{"formula": "K2AgSb", "sg": "Cmcm, No. 63", "case": "-0.75% uniaxial strain along [100]", "xc": "DFT-r2SCAN", "energy relative to the unstrained cell [meV/atom]": 0.228, "uniaxial stress, positive in tension [GPa]": -0.288}
{"formula": "CaPtPb2O6", "sg": "Cmmm", "case": "+4.5% uniaxial strain along [100], other dimensions held", "xc": "DFT (LDA)", "energy relative to the unstrained cell [meV/atom]": 18.62, "uniaxial stress, positive in tension [GPa]": 8.976}
{"formula": "LaPdGe2Si", "sg": "I4mm, No. 107", "case": "-2% biaxial strain in the (100) plane", "xc": "MACE-MPA-0 (machine-learned potential)", "energy relative to the unstrained cell [meV/atom]": 7.550, "mean in-plane stress, positive in tension [GPa]": -3.109}
{"formula": "SiC", "sg": "P3m1, No. 156", "case": "+1.5% biaxial strain in the (11-20) plane", "xc": "PET-OMAD-S (machine-learned potential)", "energy relative to the unstrained cell [meV/atom]": 7.549, "mean in-plane stress, positive in tension [GPa]": 7.595}
{"formula": "ZnPt2In", "sg": "Pmm2", "case": "-0.5% biaxial strain in the (010) plane", "xc": "MACE-MPA-0 (machine-learned potential)", "energy relative to the unstrained cell [meV/atom]": 0.510, "mean in-plane stress, positive in tension [GPa]": -1.009}
{"formula": "ordered Hf0.5Zr0.5O2", "sg": "P-4m2, No. 115", "case": "+1.5% shear strain between [001] and [110]", "xc": "DFT-r2SCAN", "energy relative to the unstrained cell [meV/atom]": 0.167, "shear stress [GPa]": 0.317}
{"formula": "B2PAs", "sg": "I-42d", "case": "-0.8% biaxial strain in the (100) plane", "xc": "PET-OMAD-S (machine-learned potential)", "energy relative to the unstrained cell [meV/atom]": 1.420, "mean in-plane stress, positive in tension [GPa]": -2.382}
{"formula": "SrMgAgSn2", "sg": "I-4m2, No. 119", "case": "+3% uniaxial strain along [001], other dimensions held", "xc": "SevenNet-l3i5 (machine-learned potential)", "energy relative to the unstrained cell [meV/atom]": 4.544, "uniaxial stress, positive in tension [GPa]": 1.714}
{"formula": "HP-clinoenstatite MgSiO3", "case": "-1.5% biaxial strain in the (001) plane", "xc": "MS1", "energy relative to the unstrained cell [meV/atom]": 3.532, "mean in-plane stress, positive in tension [GPa]": -3.495}
{"formula": "Si4C3Ge", "sg": "I-42m, No. 121", "case": "-0.8% uniaxial strain along [001]", "xc": "DFT-r2SCAN", "energy relative to the unstrained cell [meV/atom]": 0.625, "uniaxial stress, positive in tension [GPa]": -1.938}
{"formula": "ZnAl2Se4", "sg": "P-42m, No. 111", "case": "-0.75% uniaxial strain along [110]", "xc": "DFT-HSE06", "remark": "doubtful: the differences between the cells may be largely numerical noise or rounding", "energy relative to the unstrained cell [meV/atom]": 0.086}
{"formula": "Zn2Cd4SeTe5", "sg": "P3m1", "case": "-3% biaxial strain in the (0001) plane", "xc": "BEEF-vdW", "energy relative to the unstrained cell [meV/atom]": 14.02, "mean in-plane stress, positive in tension [GPa]": -2.165}
{"formula": "zincblende GaAs", "sg": "F-43m, No. 216", "case": "+2% biaxial strain in the (110) plane", "xc": "DFT-PBEsol", "energy relative to the unstrained cell [meV/atom]": 8.208, "mean in-plane stress, positive in tension [GPa]": 2.849}
{"formula": "MgZn4S3Se2", "sg": "R3m, No. 160", "case": "+2.4% uniaxial strain along [1-100]", "xc": "DFT-r2SCAN", "energy relative to the unstrained cell [meV/atom]": 3.125, "uniaxial stress, positive in tension [GPa]": 1.964}
{"formula": "NaAg2ScCl6", "sg": "R-3", "case": "+2% uniaxial strain along [1-100], other dimensions held", "xc": "PET-OMat-S+D3(BJ) (machine-learned potential)", "energy relative to the unstrained cell [meV/atom]": 1.358, "uniaxial stress, positive in tension [GPa]": 0.911}
{"formula": "Cd5SSe3Te", "sg": "R3m, No. 160", "case": "+2.4% uniaxial strain along [11-20]", "xc": "DFT (LDA)", "energy relative to the unstrained cell [meV/atom]": 1.824, "uniaxial stress, positive in tension [GPa]": 0.910}